DFT results

We ran a mean-field microkinetic model on optB88-vdW//rev-vdW-DF2 (worse than guessing on published processes) on a thermal ALD recipe for Ru on Ru(0001) (pulse order: CpRu(CO)2C2H5, O2, NH3) (doses: 10 Pa for 2 s then 100 Pa for 10 s then 100 Pa for 10 s, with 5 s purges) (remark: this model missed its lab check; the model has no sink for the precursor's carbon, so any that stays limits growth; self-limited growth) and found that its net Ru GPC at 300 °C is 2.9 atoms/nm² and its net Ru GPC at 400 °C is 3.0 atoms/nm².

When the RuCl4–purge–SiHCl3–purge–H2–purge sequence for thermal atomic layer deposition of RuSi on RuSi(110) (CsCl prototype, Ru/Si surface termination) (doses: 10 Pa for 2 s then 100 Pa for 10 s then 100 Pa for 10 s, with 5 s purges) is calculated with a mean-field microkinetic model on optB88-vdW//rev-vdW-DF2 (worse than guessing on published processes) (remark: this model missed its lab check; growth from the precursor alone may be false; some by-products' volatility is assumed; self-limited growth; the amount may depend on the film's assumed reach), the net Ru GPC at 300 °C is 8.5 atoms/nm² and the net Si GPC at 300 °C is 10 atoms/nm².